DFT results

Formula  Case  Functional  Remark  Result
model SiOCH: methylated a-SiO2, 2.8 Si-CH3 nm⁻², 1.4 OH nm⁻²  reaction C-H* + RuO4 → C-(RuO4·H)* at a full inhibitor layer of butyltrihydroxysilane (bound by Si(nBu)(OH)3 → SiC4H11O3* + H*; 2.8 per nm²), 1.45 nm² periodic slab, gas held at 10 Pa  transition-state theory on ωB97M-V//r2SCAN+rVV10  not checked against measurements; an unconfirmed saddle; one patch of a glass that a learned potential made; the slab may have a lower form; with estimated vibrations  lg(r_net / s⁻¹) per site, competing pathways excluded, T = 150 °C -11.3; lg(r_net / s⁻¹) per site, competing pathways excluded, T = 250 °C -9.2; lg(r_net / s⁻¹) per site, competing pathways excluded, T = 350 °C -7.7
amorphous HfO2 surface with an OH density of 6.7 nm⁻²  reaction O-[C8H11O2Si]* + Hf(NMe2)4 → O-Hf(NMe2)3* + [C8H11O2Si]NMe2* (Hf(NMe2)4 = tetrakis(dimethylamido)hafnium) at a full inhibitor layer of trimethoxy(phenyl)silane (bound by SiPh(OMe)3 + H* → SiC8H11O2* + CH4O; 2.5 per nm²), 1.19 nm² periodic slab, gas held at 10 Pa  transition-state theory on r2SCAN+rVV10  not checked against measurements; from a constrained structure, not a true saddle; one patch of a glass that a learned potential made; the final products' energy is unknown; with estimated vibrations  lg(r_net / s⁻¹) per site, competing pathways excluded, T = 150 °C -51.4; lg(r_net / s⁻¹) per site, competing pathways excluded, T = 250 °C -43.0; lg(r_net / s⁻¹) per site, competing pathways excluded, T = 350 °C -37.4
bare (110) face of tungsten  reaction C5H14NSi* + NH3 → SiMe3(NMe2) + NH2* at a full inhibitor layer of (dimethylamino)trimethylsilane (bound by SiMe3(NMe2) → SiC5H14N* + ½ H2; 2.0 per nm²), 1.48 nm² periodic slab, gas held at 10 Pa  transition-state theory on rev-vdW-DF2//r2SCAN+rVV10  r2SCAN+rVV10 missed its lab check on layers' densities and losses; includes a rearrangement of the surface; the loss may only thin the layer  lg(r_net / s⁻¹) per site, competing pathways excluded, T = 150 °C -8.6; lg(r_net / s⁻¹) per site, competing pathways excluded, T = 250 °C -6.9; lg(r_net / s⁻¹) per site, competing pathways excluded, T = 350 °C -5.7; lg(r_net / s⁻¹) per site, competing pathways excluded, T = 450 °C -4.9
bare (0001) face of ruthenium  reaction [S]* + Hf(NMe2)4 → NMe2* + [S]Hf(NMe2)3* (Hf(NMe2)4 = tetrakis(dimethylamido)hafnium) at a full inhibitor layer of benzenethiol (bound by PhSH → C6H5* + S* + ½ H2; 1.9 per nm²), 1.57 nm² periodic slab, gas held at 10 Pa  transition-state theory on r2SCAN+rVV10  not checked against measurements; from a constrained structure, not a true saddle; the product can fall back, so it assumes a further step that takes 1 s; with estimated vibrations  lg(r_net / s⁻¹) per site, competing pathways excluded, T = 150 °C -26.7; lg(r_net / s⁻¹) per site, competing pathways excluded, T = 250 °C -25.4; lg(r_net / s⁻¹) per site, competing pathways excluded, T = 350 °C -24.5
amorphous Al2O3 surface with an OH density of 7.2 nm⁻²  reaction O-[C3H9Si]* + HfCl4 → O-HfCl3* + [C3H9Si]Cl at a full inhibitor layer of (dimethylamino)trimethylsilane (bound by SiMe3(NMe2) + H* → SiC3H9* + C2H7N; 2.7 per nm²), less one molecule per cell,, 1.11 nm² periodic slab, gas held at 10 Pa  transition-state theory on optB88-vdW//r2SCAN+rVV10  not checked against measurements; one patch of a glass that a learned potential made; the slab has a lower form; with estimated vibrations  lg(r_net / s⁻¹) per site, competing pathways excluded, T = 150 °C -8.3; lg(r_net / s⁻¹) per site, competing pathways excluded, T = 250 °C -4.2; lg(r_net / s⁻¹) per site, competing pathways excluded, T = 350 °C -1.5
TiN(100) (clean surface)  reaction WF6 → WF5* + F* at a full inhibitor layer of bis(dimethylamino)dimethylsilane (bound by SiMe2(NMe2)2 → SiC4H12N* + C2H6N*; 1.1 per nm²), 1.78 nm² periodic slab, gas held at 10 Pa  transition-state theory on r2SCAN+rVV10  not checked against measurements; with estimated vibrations  lg(r_net / s⁻¹) per site, competing pathways excluded, T = 250 °C 4.1; lg(r_net / s⁻¹) per site, competing pathways excluded, T = 400 °C 4.1; lg(r_net / s⁻¹) per site, competing pathways excluded, T = 550 °C 4.0
amorphous Si3N4, surface groups: 4.3 NH2/nm² + 4.3 NH/nm²  reaction [C4H10O3Si]H* + RuO4 → [C4H10O3Si]ORuO2(OH)* at a full inhibitor layer of butyltrihydroxysilane (bound by Si(nBu)(OH)3 + NH2* → SiC4H11O3* + NH3; 3.4 per nm²), less one molecule per cell,, 1.16 nm² periodic slab, gas held at 10 Pa  transition-state theory on rev-vdW-DF2//r2SCAN+rVV10  not checked against measurements; its edge-sharing tetrahedra may be unusually reactive; one patch of a glass that a learned potential made; the reference layer relaxed to a lower form; the slab has a lower form; with estimated vibrations  lg(r_net / s⁻¹) per site, competing pathways excluded, T = 150 °C -4.4; lg(r_net / s⁻¹) per site, competing pathways excluded, T = 250 °C -4.0; lg(r_net / s⁻¹) per site, competing pathways excluded, T = 350 °C -5.1